At the ωB97M-V//ωB97X-D3(BJ) level, the gas-phase reaction Zr(N(CH3)2)4 + cyclo[NHSiH2NHSiH2] → Zr(NHSiH2NHSiH2N(CH3)2)(N(CH3)2)3 (second reactant: a molecular model of a silazane ring of two Si; surface modeled: silicon nitride) shows a quantum tunnelling correction factor at 100 °C from the Eckart model for the highest transition state of 1, a quantum tunnelling correction factor at 200 °C from the Eckart model for the highest transition state of 1, a quantum tunnelling correction factor at 300 °C from the Eckart model for the highest transition state of 1 and a quantum tunnelling correction factor at 400 °C from the Eckart model for the highest transition state of 1.
At the ωB97M-V//ωB97X-D3(BJ) level, the gas-phase ligand exchange SiH3N(CH3)2 + Al(CH3)3 → SiH3CH3 + Al(N(CH3)2)(CH3)2 shows a quantum tunnelling correction factor at 100 °C from the Eckart model for the highest transition state of 1.1, a quantum tunnelling correction factor at 200 °C from the Eckart model for the highest transition state of 1, a quantum tunnelling correction factor at 300 °C from the Eckart model for the highest transition state of 1 and a quantum tunnelling correction factor at 400 °C from the Eckart model for the highest transition state of 1.
At the ωB97M-V//ωB97X-D3(BJ) level, gas-phase protolytic ligand exchange between Al(CH₃)₃ and (CH₃)₃CNH₂ forming Al((CH₃)₃CNH)(CH₃)₂ and CH₄ shows a quantum tunnelling correction factor at 100 °C from the Eckart model for the highest transition state of 3.5, a quantum tunnelling correction factor at 200 °C from the Eckart model for the highest transition state of 2.2, a quantum tunnelling correction factor at 300 °C from the Eckart model for the highest transition state of 1.8 and a quantum tunnelling correction factor at 400 °C from the Eckart model for the highest transition state of 1.5.
At the ωB97M-V//ωB97X-D3(BJ) level, the bimolecular gas-phase exchange BCl₃ + SiH(CH₃)₃ → BHCl₂ + SiCl(CH₃)₃ shows a quantum tunnelling correction factor at 100 °C from the Eckart model for the highest transition state of 1, a quantum tunnelling correction factor at 200 °C from the Eckart model for the highest transition state of 1, a quantum tunnelling correction factor at 300 °C from the Eckart model for the highest transition state of 1 and a quantum tunnelling correction factor at 400 °C from the Eckart model for the highest transition state of 1.
At the ωB97M-V//ωB97X-D3(BJ) level, the gas-phase ligand exchange Al(CH3)2Cl + SiH2Cl2 → Al(CH3)Cl2 + SiH2ClCH3 shows a quantum tunnelling correction factor at 100 °C from the Eckart model for the highest transition state of 1, a quantum tunnelling correction factor at 200 °C from the Eckart model for the highest transition state of 1, a quantum tunnelling correction factor at 300 °C from the Eckart model for the highest transition state of 1 and a quantum tunnelling correction factor at 400 °C from the Eckart model for the highest transition state of 1.
At the ωB97M-V//ωB97X-D3(BJ) level, the gas-phase ligand exchange Cu(Me-amd) + SiH3N(CH3)2 → Cu(N(CH3)2) + SiH3N(C(CH3)(NCH3))(CH3) (Me-amd: N,N'-dimethylacetamidinate) shows a quantum tunnelling correction factor at 100 °C from the Eckart model for the highest transition state of 1, a quantum tunnelling correction factor at 200 °C from the Eckart model for the highest transition state of 1, a quantum tunnelling correction factor at 300 °C from the Eckart model for the highest transition state of 1 and a quantum tunnelling correction factor at 400 °C from the Eckart model for the highest transition state of 1.
At the ωB97M-V//ωB97X-D3(BJ) level, the gas-phase reaction Hf(N(CH3)2)3Cp + SiH3OH → Hf(N(CH3)2)2(OSiH3)Cp + HN(CH3)2 (second reactant: a molecular model of a lone silanol, in its smallest model; surface modeled: silica) shows a quantum tunnelling correction factor at 100 °C from the Eckart model for the highest transition state of 1, a quantum tunnelling correction factor at 200 °C from the Eckart model for the highest transition state of 1, a quantum tunnelling correction factor at 300 °C from the Eckart model for the highest transition state of 1 and a quantum tunnelling correction factor at 400 °C from the Eckart model for the highest transition state of 1.
At the ωB97M-V//ωB97X-D3(BJ) (ωB97X-V for some structures) level, the gas-phase reaction Ru(C6H6) + Si(OH)(NH2)3 → RuH(OSi(NH2)3)(C6H6) (second reactant: a molecular model of a silanol on nitride; surface modeled: silicon nitride) (remark: another of the model's groups binds in the highest saddle, which may lie too low) shows an Eckart tunneling coefficient of the highest-lying TS along the singlet reaction path at 100 °C of 1, an Eckart tunneling coefficient of the highest-lying TS along the singlet reaction path at 200 °C of 1, an Eckart tunneling coefficient of the highest-lying TS along the singlet reaction path at 300 °C of 1 and an Eckart tunneling coefficient of the highest-lying TS along the singlet reaction path at 400 °C of 1.